Simulation summary

At the SevenNet-l3i5 (machine-learned potential) level, Hf3SiO8 (#71) shows a Voigt–Reuss–Hill shear modulus of 97.82 GPa, an E_VRH of 254.0 GPa, a polycrystalline Poisson's ratio ν (Hill average) of 0.298, a polycrystalline longitudinal sound velocity of 6.389 km/s, a S-wave velocity of the polycrystalline material of 3.426 km/s and a Debye temperature from elastic wave velocities of 504.9 K.
At the DFT-r2SCAN level, a neutral v_Cu center (site 3 of 3) in Al2Cu3Ag (#156) (simulation box of 54 atoms) shows a D(E) averaged from about 0.4 eV below to about 0.4 eV above EF of 0.286 states/eV per atom.